DFT results

Compound; Symmetry; Theory; Intensity reflection coefficient at 450 nm [%]; Intensity reflection coefficient at 550 nm [%]; Intensity reflection coefficient at 633 nm [%]; Intensity reflection coefficient at 650 nm [%]
K2N3; #43; r2SCAN+rVV10; 14; 25; 36; 38